C2ScTa (space group #59), neutral V_C defect (next to 4 Sc and 2 Ta), 32-atom simulation cell, with respect to the elemental phases / DFT (PBEsol) / formation energy: 0.55 eV